Computed values

* orthorhombic BaZnSnSe₄ (No. 58): r²SCAN net magnetic moment μ 0.0 μB/atom
* ScRuSn (F-43m): the learned potential PET-MAD, at its own relaxed structure and not DFT's V0 (MLIP-relaxed structure) 21.10 Å³ per atom, formation energy from a machine learning potential at its own optimized geometries -0.345 eV/atom, MLIP energy above competing phases (MLIP-relaxed structures) 272 meV atom⁻¹